HSE06 ΔSCF on r²SCAN+rVV10 geometries gives an F atom (bonded to 2 Hf of the surface) of reacted MoF6 (split into F5MoO (with O from the slab, on Hf) and F (on Hf)) on hydroxylated monoclinic HfO2 (001) facet with 7.6 μ-OH groups per nm² (adsorption density 0.95 nm⁻²) (remark: not checked against measurements; other products may be lower) a F 1s BE shift (reference: F attached to Mo in MoF6 vapor) of -2.65 eV.